(201) InAu₂Zr₂ surface in P4/mbm, Au-terminated, with Zr beneath
functional: DFT-r2SCAN
mean tensile surface stress (τ_11 + τ_22)/2: 1.3 N/m

LaYSe3 in Pnma, (100) surface, ending in Se over Se and La
functional: r2SCAN+rVV10
mean tensile surface stress (τ_11 + τ_22)/2: 1.8 N/m